Computed values

| formula | symmetry | case | method | result |
|---|---|---|---|---|
| Mg2CaBN3 | P63/mmc | - | DFT-PBEsol | K0 86 GPa |
| Mo4Se2TeS5 | Cm | - | rVV10 | heat of formation -0.64 eV atom⁻¹ |
| Na2VS2F | C2/m | - | DFT-PBEsol | shortest V–neighbor distance in the first coordination shell 2.397 Å; longest V bond length in the first coordination shell 2.409 Å |
| In5C3N | P63mc | +0.75% biaxial strain in the (10-10) plane | DFT-r2SCAN | lattice parameter c 25.53 Å; mass per unit volume 6.810 g/cc; ⟨dNN⟩ 2.201 Å; shortest In–neighbor distance in the first coordination shell 2.144 Å; longest In bond length in the first coordination shell 2.492 Å; (10-10) out-of-plane strain -0.603 % |
| InTaP2O8 | C2/m | - | DFT-r2SCAN | cell volume per atom 15.7 Å3/atom |
| Fe6Ga2Al | C2/m | - | DFT-PBEsol | cell volume per atom 12.0 Å3/atom |
| Cs2AlGaC4O12 | P-1 | -2% uniaxial strain along [100] | DFT-PBEsol | absorption edge at α = 10 μm⁻¹ 5.191 eV; reflectivity at 589 nm 7.687 %; index of refraction at 589 nm 1.767; absorption index k at 589 nm 0.000; index of refraction at 193 nm 2.174; absorption index k at 193 nm 0.551 |
| SnGeSSe3 | P21/m | +3% biaxial strain in the (100) plane | HSE06+D3 | cell volume per atom 25.1 Å3/atom |